First-principles data

r2SCAN predicts that Zr3PdN (space group Cmcm, No. 63) (remark: metallic, and in good metals electrons carry most of the heat) has a K/G of 2.17, a longitudinal sound velocity of 5.86 km/s, a speed of sound (transverse waves) of 3.13 km/s, a Debye sound velocity v_D of 3.50 km/s, a Debye temperature (Θ_D) of 404 K and a minimum lattice thermal conductivity of 1.0 W/(m K).
r2SCAN predicts that LaNi4As2 (space group R-3m) (remark: metallic, and in good metals electrons carry most of the heat) has a K/G of 4.23, a longitudinal sound velocity of 4.76 km/s, a speed of sound (transverse waves) of 2.02 km/s, a Debye sound velocity v_D of 2.28 km/s, a Debye temperature (Θ_D) of 274 K and a minimum lattice thermal conductivity of 0.80 W/(m K).
r2SCAN gives Ca4Mg3H14 (space group P-62m, No. 189) a K/G of 1.43, a longitudinal sound velocity of 7.34 km/s, a speed of sound (transverse waves) of 4.42 km/s, a Debye sound velocity v_D of 4.88 km/s, a Debye temperature (Θ_D) of 656 K and a minimum lattice thermal conductivity of 1.8 W/(m K).
r2SCAN predicts that orthorhombic LiBH4 has a K/G of 3.01, a longitudinal sound velocity of 5.57 km/s, a speed of sound (transverse waves) of 2.67 km/s, a Debye sound velocity v_D of 3.01 km/s, a Debye temperature (Θ_D) of 437 K and a minimum lattice thermal conductivity of 1.5 W/(m K).